Simulation summary

| compound | symmetry | functional | calculated Eg [eV] |
|---|---|---|---|
| orthorhombic stannic fluoride (SnF4) | Fdd2, orthorhombic | HSE06 hybrid DFT | 5.46 |